BaHfSe3 in Cmcm
functional: r²SCAN+rVV10 shifted to the HSE06 gap
long-wavelength index of refraction: 2.83
ε∞: 7.99
index of refraction n for 589 nm light: 3.36
Δn (long-wavelength limit): 0.300
birefringence Δn at 589 nm: 0.630
E_onset (direct absorption, α = 1/μm): 1.56 eV

BrClCs in I4/mmm
functional: r²SCAN+rVV10 shifted to the HSE06 gap
long-wavelength index of refraction: 1.93
ε∞: 3.71
index of refraction n for 589 nm light: 2.10
Δn (long-wavelength limit): 0.879
birefringence Δn at 589 nm: 1.245
E_onset (direct absorption, α = 1/μm): 3.30 eV